| compound | symmetry | system | functional | remark | result |
|---|---|---|---|---|---|
| clean Cu(111) + 4.6 O/nm² | - | recoil ejection of Cu from the surface, kick along the outward normal to the Cu atom, which has 9 Cu-Cu and 1 Cu-O bonds to the surface and lies 1.10 Å below the highest atom, 0.66 nm² cell at 0 K | r2SCAN molecular dynamics | not checked against measurements | residual outward E_k of escaped Cu (est., E_recoil = 6.947 eV) 0.22 eV; residual outward E_k of escaped Cu (est., E_recoil = 7.079 eV) 0.54 eV; residual outward E_k of escaped Cu (est., E_recoil = 7.566 eV) 1.41 eV |
| diamond cubic Si | No. 227 | Se–S defect pair (Se_Si–S_Si), net spin 0 μB at charge +2 and 1 μB at charge +1 | HISS | this method missed its lab check | E(+2/+1) - E_VBM 1.06 eV; E_CBM - E(+2/+1) 0.36 eV |
| H in place of one Mo atom 2.4 Å below the Si-terminated Mo3Si(110) surface | - | H sits at the side of the vacancy, whose formation is included | rev-vdW-DF2 | - | vertical position of H above the clean surface's outermost atoms -1.72 Å; off-site displacement of H 1.18 Å; d_min(H–Mo) 1.83 Å; d_min(H–Si) 2.00 Å; partial charge on H from Bader analysis -0.33 e; greatest distance moved by a host atom 0.50 Å |
| hexagonal Ge | No. 194 | hexagonal-diamond structure | r2SCAN | - | unit-cell parameter a 4.000 Å; unit-cell edge length c 6.609 Å |